First-principles data

Sb3Ga3N5As (space group P3m1, no. 156), (0001)-plane biaxial strain: +1% / rev-vdW-DF2 / density of states within about 0.4 eV of the Fermi level: 0.258 states/eV per atom / energy relative to the unstrained cell: 2.216 meV/atom / mean in-plane stress, positive in tension: 2.069 GPa